DFT results

When sulfur-site bismuth (Bi_S) (next to 1 Co and 3 Ni) in Ni4CoFeS8 (I-4m2) (1 out of 16) is calculated with rev-vdW-DF2, the density of states within about 0.4 eV of the Fermi level is 0.576 states/eV per atom.

We ran r²SCAN+SOC on Nb5AsTe2 (Pm) (widely separated impurity pair) and found that its density of states within about 0.4 eV of the Fermi level is 0.606 states/eV per atom.

When carbon-site phosphorus (P_C) in Zr4CN3 (P-1) (1 out of 4) is calculated with HISS, the density of states within about 0.4 eV of the Fermi level is 0.248 states/eV per atom.

When LaScC (Pmmn) is calculated with HSE06, the density of states within about 0.4 eV of the Fermi level is 0.598 states/eV per atom.

When TiRu4Rh3 (Pmm2) is calculated with PBEsol, the density of states within about 0.4 eV of the Fermi level is 0.934 states/eV per atom.

When Mn2ScYCSi2 (Cm) is calculated with r2SCAN, the density of states within about 0.4 eV of the Fermi level is 0.508 states/eV per atom, the spin polarisation near the Fermi level is -6.45 % and the largest spin moment on one atom is 1.850 μB.

When Ti3Sb (Pm-3n) is calculated with LDA, the density of states within about 0.4 eV of the Fermi level is 1.525 states/eV per atom.

We ran HSE06 on neutral antisite lanthanum on the barium sublattice (La_Ba) in BiLaBa (I4/mmm) (30-atom supercell) and found that its density of states within about 0.4 eV of the Fermi level is 0.943 states/eV per atom.

When Nb substituting for Ir in CuNiIrS4 (Imma) (1 in 4) is calculated with r²SCAN+SOC, the density of states within about 0.4 eV of the Fermi level is 0.394 states/eV per atom.

We ran PBEsol on Al3ZnHf2 (R-3m) and found that its density of states within about 0.4 eV of the Fermi level is 0.446 states/eV per atom.

We ran r²SCAN+rVV10 on neutral antisite sulfur on the platinum sublattice (S_Pt) (site 4 of 4) in Pt4SSe5Te2 (P1) (24-atom supercell) and found that its density of states within about 0.4 eV of the Fermi level is 0.262 states/eV per atom.

When Cu substituting for Pt in IrPtGe (F-43m) (1 in 8) is calculated with BEEF-vdW, the density of states within about 0.4 eV of the Fermi level is 0.354 states/eV per atom.